At the r2SCAN+rVV10 level, amorphous Hf77Al12Ti11 oxide (remark: a learned potential made the glass) shows a harmonic specific heat at 100 K of 0.124 J/(g K), a harmonic specific heat at 150 K of 0.188 J/(g K), a harmonic specific heat at 200 K of 0.239 J/(g K), a harmonic specific heat at 250 K of 0.278 J/(g K), a harmonic specific heat at 300 K of 0.307 J/(g K) and a harmonic specific heat at 400 K of 0.345 J/(g K).
According to r2SCAN+rVV10, non-crystalline Ta$_{0.42}$Hf$_{0.39}$Al$_{0.19}$O$_{2.12}$ (remark: a learned potential made the glass) has a harmonic specific heat at 500 K of 0.368 J/(g K) and a harmonic specific heat at 600 K of 0.382 J/(g K).
According to r2SCAN+rVV10, non-crystalline As$_{0.27}$Te$_{0.29}$Se$_{0.17}$S$_{0.27}$ (remark: a learned potential made the glass) has a harmonic specific heat at 500 K of 0.307 J/(g K) and a harmonic specific heat at 600 K of 0.309 J/(g K).
At the r2SCAN+rVV10 level, amorphous Ta20.9Al4.9Zr4.9O69.3 (remark: a learned potential made the glass) shows a harmonic specific heat at 100 K of 0.136 J/(g K), a harmonic specific heat at 150 K of 0.204 J/(g K), a harmonic specific heat at 200 K of 0.258 J/(g K), a harmonic specific heat at 250 K of 0.300 J/(g K), a harmonic specific heat at 300 K of 0.332 J/(g K) and a harmonic specific heat at 400 K of 0.374 J/(g K).
At the r2SCAN+rVV10 level, non-crystalline Ge$_{0.39}$S$_{0.61}$ (remark: a learned potential made the glass) shows a harmonic specific heat at 100 K of 0.274 J/(g K), a harmonic specific heat at 150 K of 0.360 J/(g K), a harmonic specific heat at 200 K of 0.413 J/(g K), a harmonic specific heat at 250 K of 0.445 J/(g K), a harmonic specific heat at 300 K of 0.465 J/(g K) and a harmonic specific heat at 400 K of 0.488 J/(g K).
According to r2SCAN+rVV10, non-crystalline Sb$_{0.13}$Te$_{0.49}$S$_{0.38}$ (remark: a learned potential made the glass) has a harmonic specific heat at 500 K of 0.270 J/(g K) and a harmonic specific heat at 600 K of 0.272 J/(g K).
At the r2SCAN+rVV10 level, amorphous Si52Y37Al11 oxide (remark: a learned potential made the glass) shows a harmonic specific heat at 500 K of 0.726 J/(g K) and a harmonic specific heat at 600 K of 0.763 J/(g K).
According to r2SCAN+rVV10, amorphous Si95Ge5 oxide (remark: a learned potential made the glass; the cells have voids) has a harmonic specific heat at 100 K of 0.254 J/(g K), a harmonic specific heat at 150 K of 0.399 J/(g K), a harmonic specific heat at 200 K of 0.521 J/(g K), a harmonic specific heat at 250 K of 0.624 J/(g K), a harmonic specific heat at 300 K of 0.711 J/(g K) and a harmonic specific heat at 400 K of 0.846 J/(g K).
At the r2SCAN+rVV10 level, non-crystalline Hf$_{0.47}$Ti$_{0.29}$Lu$_{0.24}$O$_{1.88}$ (remark: a learned potential made the glass) shows a harmonic specific heat at 500 K of 0.379 J/(g K) and a harmonic specific heat at 600 K of 0.391 J/(g K).
At the r2SCAN+rVV10 level, non-crystalline Zn$_{0.74}$Mg$_{0.15}$Zr$_{0.11}$O$_{1.11}$ (remark: a learned potential made the glass) shows a harmonic specific heat at 500 K of 0.602 J/(g K) and a harmonic specific heat at 600 K of 0.618 J/(g K).
At the r2SCAN+rVV10 level, non-crystalline silicon-carbon-hydrogen (12 at.% Si, 55 at.% C and 33 at.% H, 2.372 g/cm3) (remark: a learned potential made the glass; the glass is under strong stress) shows a harmonic specific heat at 500 K of 1.36 J/(g K) and a harmonic specific heat at 600 K of 1.54 J/(g K).
At the r2SCAN+rVV10 level, non-crystalline silicon boron aluminum oxynitride (B/(Si+B+Al) = 0.33, Al/(Si+B+Al) = 0.1, N/(N+O) = 0.16) (remark: a learned potential made the glass; the cells have voids) shows a harmonic specific heat at 100 K of 0.263 J/(g K), a harmonic specific heat at 150 K of 0.417 J/(g K), a harmonic specific heat at 200 K of 0.552 J/(g K), a harmonic specific heat at 250 K of 0.670 J/(g K), a harmonic specific heat at 300 K of 0.770 J/(g K) and a harmonic specific heat at 400 K of 0.928 J/(g K).
According to r2SCAN+rVV10, non-crystalline Al$_{0.7}$Zr$_{0.12}$Ba$_{0.11}$Si$_{0.07}$O$_{1.54}$ (remark: a learned potential made the glass) has a harmonic specific heat at 500 K of 0.749 J/(g K) and a harmonic specific heat at 600 K of 0.786 J/(g K).
At the r2SCAN+rVV10 level, non-crystalline Ge$_{0.38}$As$_{0.31}$Se$_{0.31}$ (remark: a learned potential made the glass) shows a harmonic specific heat at 500 K of 0.324 J/(g K) and a harmonic specific heat at 600 K of 0.326 J/(g K).
According to r²SCAN, non-crystalline W–B–N (50 at.% W, 40 at.% B and 10 at.% N) (remark: a learned potential made the glass) has a harmonic specific heat at 500 K of 0.228 J/(g K) and a harmonic specific heat at 600 K of 0.235 J/(g K).
According to r2SCAN+rVV10, amorphous Al40Zn34In26 oxide (remark: a learned potential made the glass) has a harmonic specific heat at 500 K of 0.608 J/(g K) and a harmonic specific heat at 600 K of 0.631 J/(g K).
At the r2SCAN+rVV10 level, non-crystalline Ge$_{0.14}$Te$_{0.86}$ (remark: a learned potential made the glass) shows a harmonic specific heat at 100 K of 0.172 J/(g K), a harmonic specific heat at 150 K of 0.190 J/(g K), a harmonic specific heat at 200 K of 0.197 J/(g K), a harmonic specific heat at 250 K of 0.201 J/(g K), a harmonic specific heat at 300 K of 0.203 J/(g K) and a harmonic specific heat at 400 K of 0.205 J/(g K).
At the r2SCAN+rVV10 level, non-crystalline As$_{0.29}$Te$_{0.33}$Se$_{0.38}$ (remark: a learned potential made the glass) shows a harmonic specific heat at 100 K of 0.201 J/(g K), a harmonic specific heat at 150 K of 0.231 J/(g K), a harmonic specific heat at 200 K of 0.244 J/(g K), a harmonic specific heat at 250 K of 0.252 J/(g K), a harmonic specific heat at 300 K of 0.256 J/(g K) and a harmonic specific heat at 400 K of 0.260 J/(g K).
At the r2SCAN+rVV10 level, amorphous As30Ge18Te52 (remark: a learned potential made the glass) shows a harmonic specific heat at 500 K of 0.241 J/(g K) and a harmonic specific heat at 600 K of 0.242 J/(g K).
At the r2SCAN+rVV10 level, non-crystalline silicon zirconium oxynitride (Zr/(Si+Zr) = 0.1, N/(N+O) = 0.2) (remark: a learned potential made the glass) shows a harmonic specific heat at 100 K of 0.225 J/(g K), a harmonic specific heat at 150 K of 0.363 J/(g K), a harmonic specific heat at 200 K of 0.482 J/(g K), a harmonic specific heat at 250 K of 0.583 J/(g K), a harmonic specific heat at 300 K of 0.667 J/(g K) and a harmonic specific heat at 400 K of 0.795 J/(g K).
According to r2SCAN+rVV10, non-crystalline Si$_{0.53}$Mg$_{0.47}$O$_{1.53}$ (remark: a learned potential made the glass) has a harmonic specific heat at 100 K of 0.277 J/(g K), a harmonic specific heat at 150 K of 0.452 J/(g K), a harmonic specific heat at 200 K of 0.595 J/(g K), a harmonic specific heat at 250 K of 0.710 J/(g K), a harmonic specific heat at 300 K of 0.802 J/(g K) and a harmonic specific heat at 400 K of 0.934 J/(g K).
At the r2SCAN+rVV10 level, non-crystalline Ge$_{0.31}$Si$_{0.27}$B$_{0.23}$P$_{0.19}$O$_{1.98}$ (remark: a learned potential made the glass; the cells have voids) shows a harmonic specific heat at 100 K of 0.252 J/(g K), a harmonic specific heat at 150 K of 0.376 J/(g K), a harmonic specific heat at 200 K of 0.481 J/(g K), a harmonic specific heat at 250 K of 0.568 J/(g K), a harmonic specific heat at 300 K of 0.641 J/(g K) and a harmonic specific heat at 400 K of 0.754 J/(g K).
At the r2SCAN+rVV10 level, non-crystalline Zn$_{0.74}$Al$_{0.18}$Sn$_{0.08}$O$_{1.17}$ (remark: a learned potential made the glass) shows a harmonic specific heat at 500 K of 0.597 J/(g K) and a harmonic specific heat at 600 K of 0.616 J/(g K).
At the r2SCAN+rVV10 level, non-crystalline Ge$_{0.18}$As$_{0.05}$Te$_{0.4}$S$_{0.37}$ (remark: a learned potential made the glass; the alloy has partly unmixed) shows a harmonic specific heat at 500 K of 0.304 J/(g K) and a harmonic specific heat at 600 K of 0.307 J/(g K).
According to r2SCAN+rVV10, amorphous In75Sn25 oxide (remark: a learned potential made the glass) has a harmonic specific heat at 100 K of 0.163 J/(g K), a harmonic specific heat at 150 K of 0.236 J/(g K), a harmonic specific heat at 200 K of 0.292 J/(g K), a harmonic specific heat at 250 K of 0.333 J/(g K), a harmonic specific heat at 300 K of 0.362 J/(g K) and a harmonic specific heat at 400 K of 0.399 J/(g K).
According to r2SCAN+rVV10, non-crystalline Sn$_{0.71}$Hf$_{0.29}$O$_{2}$ (remark: a learned potential made the glass) has a harmonic specific heat at 500 K of 0.397 J/(g K) and a harmonic specific heat at 600 K of 0.410 J/(g K).
At the r2SCAN+rVV10 level, non-crystalline In$_{0.6}$Sn$_{0.4}$O$_{x}$ (remark: a learned potential made the glass) shows a harmonic specific heat at 500 K of 0.423 J/(g K) and a harmonic specific heat at 600 K of 0.436 J/(g K).
At the r²SCAN level, a-Co$_{0.5}$Fe$_{0.21}$Ti$_{0.17}$Nb$_{0.12}$ (remark: a learned potential made the glass; some cells are partly ordered) shows a harmonic specific heat at 500 K of 0.402 J/(g K) and a harmonic specific heat at 600 K of 0.405 J/(g K).
At the r2SCAN+rVV10 level, amorphous Si89N11 at 2.247 g/cm³ (remark: a learned potential made the glass) shows a harmonic specific heat at 100 K of 0.287 J/(g K), a harmonic specific heat at 150 K of 0.458 J/(g K), a harmonic specific heat at 200 K of 0.584 J/(g K), a harmonic specific heat at 250 K of 0.672 J/(g K), a harmonic specific heat at 300 K of 0.733 J/(g K) and a harmonic specific heat at 400 K of 0.808 J/(g K).
At the r2SCAN+rVV10 level, non-crystalline Si$_{0.55}$Al$_{0.34}$Mg$_{0.11}$O$_{1.72}$ (remark: a learned potential made the glass) shows a harmonic specific heat at 100 K of 0.261 J/(g K), a harmonic specific heat at 150 K of 0.423 J/(g K), a harmonic specific heat at 200 K of 0.560 J/(g K), a harmonic specific heat at 250 K of 0.673 J/(g K), a harmonic specific heat at 300 K of 0.767 J/(g K) and a harmonic specific heat at 400 K of 0.904 J/(g K).
According to r2SCAN+rVV10, non-crystalline aluminum hafnium lanthanum oxynitride (Hf/(Al+Hf+La) = 0.17, La/(Al+Hf+La) = 0.16, N/(N+O) = 0.42) (remark: a learned potential made the glass) has a harmonic specific heat at 100 K of 0.157 J/(g K), a harmonic specific heat at 150 K of 0.249 J/(g K), a harmonic specific heat at 200 K of 0.327 J/(g K), a harmonic specific heat at 250 K of 0.390 J/(g K), a harmonic specific heat at 300 K of 0.439 J/(g K) and a harmonic specific heat at 400 K of 0.506 J/(g K).
At the r2SCAN+rVV10 level, amorphous Si52Al34La14 oxynitride with 10% N (remark: a learned potential made the glass) shows a harmonic specific heat at 500 K of 0.778 J/(g K) and a harmonic specific heat at 600 K of 0.823 J/(g K).